{"formula": "tetragonal HfTi2In", "sg": "P4/mmm", "xc": "HSE", "mean density of states in a window of roughly ±0.4 eV centred on EF [states/eV per atom]": 0.800}
{"formula": "tetragonal Ca3Ag2Ga", "sg": "P4/mmm", "case": "La(Ca) center (next to 8 Ag), 8.33% La substitution", "xc": "GAM", "remark": "doubtful", "mean density of states in a window of roughly ±0.4 eV centred on EF [states/eV per atom]": 0.894}
{"formula": "hexagonal Mn7AsP3", "sg": "P-6m2", "xc": "PET-OMat-S (machine-learned potential)", "formation energy per atom [eV per atom]": -0.4}
{"formula": "monoclinic ZnMoO4", "sg": "C2/m", "case": "N(O) center (site 3 of 5), substituted fraction x = 1/16", "xc": "r²SCAN", "total magnetization of the cell [μ_B]": 1, "largest local spin magnetic moment μ_spin [μ_B]": 0.688}